Al8Sn (space group I4/mmm) / HSE06 / lowest optical phonon at the zone centre (negative if imaginary): 66.66 cm⁻¹
Po2As2Se (space group R-3m) / PET-MAD-S 1.6+D3(BJ) (machine-learned potential) / lowest optical phonon at the zone centre (negative if imaginary): -40.97 cm⁻¹
Nb2C (space group P-3m1) / r²SCAN / lowest optical phonon at the zone centre (negative if imaginary): 157.5 cm⁻¹
cubic Si3As4 (space group P-43m), under uniaxial strain of -3% in the [111] direction / PBEsol / lowest optical phonon at the zone centre (negative if imaginary): 86.97 cm⁻¹
orthorhombic RhCu2Al4 (space group Cmmm) / PET-OMat-S (machine-learned potential) / lowest optical phonon at the zone centre (negative if imaginary): 98.23 cm⁻¹
rhombohedral NaCdCl3 (space group R-3) / PBEsol / lowest optical phonon at the zone centre (negative if imaginary): 59.31 cm⁻¹ / mean electronic relative permittivity: 3.109 / long-wavelength refractive index (mean over directions): 1.763 / birefringence (extraordinary less ordinary index): -0.050
trigonal FeCoZn (space group P3m1) / PET-OMat-S (machine-learned potential) / lowest optical phonon at the zone centre (negative if imaginary): 111.2 cm⁻¹
tetragonal Cs2NaSbClF5 (space group I4mm) / PET-OMat-S+D3(BJ) (machine-learned potential) / lowest optical phonon at the zone centre (negative if imaginary): 20.22 cm⁻¹
monoclinic C10H12N2 (space group Cc), external pressure of 2 GPa / r2SCAN+D3(BJ) / lowest optical phonon at the zone centre (negative if imaginary): 11.98 cm⁻¹
rhombohedral Na2MgSnCl6 (space group R3) / PET-OMat-S (machine-learned potential) / lowest optical phonon at the zone centre (negative if imaginary): 70.07 cm⁻¹
trigonal ordered Cd0.75Hg0.25Se0.25Te0.75 (space group P3m1) / r²SCAN / lowest optical phonon at the zone centre (negative if imaginary): 18.31 cm⁻¹
tetragonal Y2Pd2O5 (space group P4_2/m) / PBEsol / lowest optical phonon at the zone centre (negative if imaginary): 113.5 cm⁻¹